| crystal | system | functional | quadrupole coupling eQVzz/h of ²⁵Mg [MHz] | net spin on the atom (in its Voronoi cell) [electrons] |
|---|---|---|---|---|
| MgO | nearest-neighbor v_Mg–Ga_Mg pair, charge +1, spin 1, about C2v symmetry, nucleus: Mg with 6 O at 2.06 to 2.14 Å, 2.14 Å from the atom with the most spin, mean of 4 alike | r²SCAN on HSE06 geometries | 1.37 | -0.005 |